monoclinic Zn3SbI3 [Pm, No. 6] by PBEsol => mean atomic volume 33 Å³ per atom
rhombohedral GaB4AsSb4 [R3m, No. 160] by HSE06 => computed Eg (direct) 1.886 eV
monoclinic Cu2NiO2 [C2/c, No. 15], ferromagnetic alignment by PBEsol => a 7.320 angstrom, unit cell dimension b 8.233 angstrom, length of lattice vector c 5.137 angstrom, theoretical density 6.038 g cm⁻³, mean nearest-neighbour distance 1.849 angstrom
rhombohedral COTe [R3m, No. 160], ε_[11-20] = +1%, uniaxial by SCAN0 => computed energy gap 4.9 eV